Simulation summary

At the PBEsol ΔSCF on r²SCAN+rVV10 geometries level, a Br atom (in Br3Sn; bonded to Sn) of the adsorbed product of the step O-H* + SnBr4 → O-SnBr3* + HBr on hydroxylated wurtzite ZnO(0001), with 5.6 bridging OH per nm² (coverage 0.92 per nm²) (remark: not checked against measurements; the slab has an unscreened polarization field; the product may have lower forms; less sure, as electrons probably drifted into a level that the hole pulls down) shows a ΔBE(Br 3d5/2) vs. Br bonded to Sn in SnBr₄(g) of -3.52 eV.
At the r²SCAN ΔSCF on r²SCAN+rVV10 geometries level, a Br atom (in Br3Zr; bonded to Zr) of the adsorbed product of the step O-H* + ZrBr4 → O-ZrBr3* + HBr on OH-terminated m-ZrO₂(1̄11) (4.5 bridging OH nm⁻²) (coverage 0.75 × 10¹⁴ cm⁻²) (remark: not checked against measurements; the product may have lower forms) shows a ΔBE(Br 3d5/2) vs. Br bonded to Zr in ZrBr₄(g) of -2.70 eV, a ΔBE_initial(Br 3d5/2) vs. Br bonded to Zr in ZrBr₄(g) of -1.78 eV and a final-state component ΔE_final of the Br 3d5/2 shift from Br bonded to Zr in ZrBr₄ gas of -0.92 eV.